Calculated properties

HfPd6Al5 (No. 71)
functional: DFT (r2SCAN)
CIELAB lightness L*: 77
CIE 1976 a* coordinate: 1
CIELAB b*: 1
C* value in CIELAB color space: 2

Y10Si3Sb3 (P-62m)
functional: DFT (r2SCAN)
CIELAB lightness L*: 70
CIE 1976 a* coordinate: 5
CIELAB b*: -1
C* value in CIELAB color space: 5

BaMg4Ga2 (Cmmm)
functional: DFT (r2SCAN)
CIELAB lightness L*: 83
CIE 1976 a* coordinate: 1
CIELAB b*: 2
C* value in CIELAB color space: 2

TiMo2Si6 (C222)
functional: DFT (r2SCAN)
CIELAB lightness L*: 77
CIE 1976 a* coordinate: 1
CIELAB b*: 1
C* value in CIELAB color space: 1